PET-OMAD-S (machine-learned potential) gives Ir on the Pt site in Sr6PtNi (P-31c) (1 in 4) a substitutional energy of 1.54 eV.
r2SCAN meta-GGA predicts that N on the P site (site 3 of 4) in ordered In0.125Ga0.875P (Amm2) (1 in 16) has a calculated largest energy gap near the Fermi level of 0.696 eV and a calculated energy gap between occupied and unoccupied states of 0.696 eV.
EV93 predicts that CsKPb2Br6 (Amm2) has a CBM effective mass of 0.75 m₀.
PBEsol+D3(BJ) gives Mg3Ga (Pm-3m) a density of states within about 0.2 eV of the Fermi energy of 0.388 states/eV per atom and an avg. Fermi velocity vF of 10.38 10⁵ m/s.
rev-vdW-DF2 gives BaSrPdGa (R3m) a density of states within about 0.2 eV of the Fermi energy of 1.006 states/eV per atom and an avg. Fermi velocity vF of 3.143 10⁵ m/s.
r2SCAN meta-GGA gives a neutral vacant Ge site (site 8 of 9) in ordered Sn0.0625Ge0.5625Si0.375 (R3m) (48-atom cell, from the pure elements) (remark: doubtful) a ΔEf of 2.82 eV.
r2SCAN meta-GGA gives the Ba2AgSbO6 (100) surface (I4/m) (8.4 Å film) a calculated minimum vertical band gap of 0.342 eV.
DD-RSH-CAM gives Sn substituting for P in SrGeP2O8 (C2/m) (1 in 8) a calculated energy gap between occupied and unoccupied states of 6.041 eV, a total spin magnetic moment of the cell of 1 Bohr magnetons and a maximum local spin moment of 0.887 Bohr magnetons.
HSE06 hybrid DFT gives a neutral Sr vacancy in SrCa2YSe4 (P2/m) (32-atom cell, from the pure elements) (remark: doubtful: it includes the strain energy of another functional's geometry) a ΔEf of 1.45 eV.
DFT (PBEsol) predicts that a neutral vacant Fe site (site 2 of 2) in LaFe (P63/mmc) (32-atom cell) has a mean outward relaxation of the nearest neighbours around the defect of -0.110 Å and a maximum change in position of a host atom of 0.110 Å.
r²SCAN+rVV10 gives LaTeO (Cmce) a calculated band gap Eg of 0.00 eV.
DFT (PBEsol) gives Na6AsBi (P-6m2) an E_form of -0.38 eV atom⁻¹.